Crystal, Space group, Functional, Remark, AuAgGe4P4–AuCuGe4P4 mixing energy (P2/c endmembers as reference) [meV per atom]
Au2CuAgGe8P8, P2, DFT (LDA), doubtful: it includes the strain energy of another functional's geometry, 0.809